Simulation summary

Ta2MnB4 (Immm), (114) surface / r2SCAN / WF: 4.01 eV
CeCl3K (Pnma, No. 62) / r2SCAN+U / density ρ: 3.14 g/cm³ / energy relative to competing phases: 101 meV per atom
Mn2O7W (Cc, No. 9) / r2SCAN+U+rVV10 / largest atom-resolved magnetic moment: 2.47 μB / volume magnetization μ0M: 0.00 T / E(lowest non-FM order) − E(FM): -3 meV per magnetic atom
O3SnW (P-1, No. 2), spin-unpolarized / r2SCAN+rVV10 / volume: 15.3 Å³/atom
Cs5Rb19Te12 (P-62m, No. 189) / PBEsol / magnetic moment: 0.00 μB/atom
As2Au2CaSr (P-3m1, No. 164) / G0W0@HSE06 with spin-orbit coupling / signed inversion gap at the G0W0 level (negative when bands are inverted): -0.85 eV / energy margin of the topological classification (G0W0): 0.09 eV / persistent inversion energy in the single-shot GW approximation: -0.09 eV
C15 LaNi2 (Fd-3m) / r2SCAN / modulus of rigidity (G): 31 GPa / modulus of elasticity: 85 GPa
InSnTa2V4 (P4/mmm, No. 123) / r2SCAN / bulk modulus B: 148 GPa